rhombohedral PdAu2Zn2 [R-3m], -1% (0001) biaxial strain / MACE-MPA-0 (machine-learned potential) / E(ε) − E(0) 1.948 meV per atom / mean in-plane normal stress in the tension-positive convention -1.933 GPa
rhombohedral Sr2RuGa [R3m], +1.5% (0001) biaxial strain, out-of-plane dimension fixed / PET-MAD-S 1.6 (machine-learned potential) / E(ε) − E(0) 5.283 meV per atom / mean in-plane normal stress in the tension-positive convention 1.646 GPa
rhombohedral ScGaN2 [R-3m], +1% uniaxial deformation along [0001] / PET-OMat-S+D3(BJ) (machine-learned potential) / E(ε) − E(0) 1.152 meV per atom / stress along the uniaxial loading direction (positive for tension) 3.504 GPa
SrZnC2O6 [R-3], -0.75% biaxial strain in the (10-10) plane / r2SCAN meta-GGA / E(ε) − E(0) 0.521 meV per atom / mean in-plane normal stress in the tension-positive convention -0.964 GPa
monoclinic Sr2Ga2Al2TeS7 [Cm], +2.4% uniaxial deformation along [100] / r2SCAN meta-GGA / E(ε) − E(0) 2.068 meV per atom / stress along the uniaxial loading direction (positive for tension) 1.082 GPa
tetragonal SiTe2 (silicon ditelluride) [I-42d], +1.6% uniaxial deformation along [001] / r2SCAN meta-GGA / E(ε) − E(0) 0.315 meV per atom / stress along the uniaxial loading direction (positive for tension) 0.180 GPa
trigonal Mg2STe [P3m1], uniaxially strained by -3% along [0001], zero transverse strain / PET-OMat-S (machine-learned potential) / E(ε) − E(0) 5.437 meV per atom / stress along the uniaxial loading direction (positive for tension) -2.046 GPa
rhombohedral BaCN2 (barium carbodiimide) [R-3m], +0.5% (0001) biaxial strain / PET-OMat-S (machine-learned potential) / E(ε) − E(0) 0.203 meV per atom / mean in-plane normal stress in the tension-positive convention 0.315 GPa
tetragonal Cs2ZrBr5I [I4mm], +0.8% (100) biaxial strain / rev-vdW-DF2 / E(ε) − E(0) 0.408 meV per atom / mean in-plane normal stress in the tension-positive convention 0.212 GPa
SnGe3O4 [P1], +2.25% biaxial strain in the (001) plane / r2SCAN+rVV10 / E(ε) − E(0) 3.392 meV per atom / mean in-plane normal stress in the tension-positive convention 1.399 GPa
tetragonal Cs2MoOBr5 [I4mm], +3% (001) biaxial strain / CHGNet 0.3.0 (machine-learned potential) / E(ε) − E(0) 1.438 meV per atom / mean in-plane normal stress in the tension-positive convention 0.194 GPa
NaLiIn2Te4 [I-4], +1.5% shear strain between [001] and [100] / r2SCAN meta-GGA / E(ε) − E(0) 0.327 meV per atom / shear stress 0.193 GPa
L12 Fe3Pt, -1.5% (111) biaxial strain / MACE-MPA-0 (machine-learned potential) / E(ε) − E(0) 6.099 meV per atom / mean in-plane normal stress in the tension-positive convention -5.161 GPa
Ag2ZnSnS4 [Pc], +1.5% biaxial strain in the (001) plane / PET-MAD-S 1.6 (machine-learned potential) / E(ε) − E(0) 2.460 meV per atom / mean in-plane normal stress in the tension-positive convention 1.121 GPa
orthorhombic Cd2Zn3S3Se2 [Imm2], +3% (010) biaxial strain, out-of-plane dimension fixed / DFT-LDA / E(ε) − E(0) 19.24 meV per atom / mean in-plane normal stress in the tension-positive convention 4.367 GPa
rhombohedral SrTiF6 (strontium fluorotitanate) [R-3m], -2.25% (0001) biaxial strain / r2SCAN meta-GGA / E(ε) − E(0) 6.920 meV per atom / mean in-plane normal stress in the tension-positive convention -4.116 GPa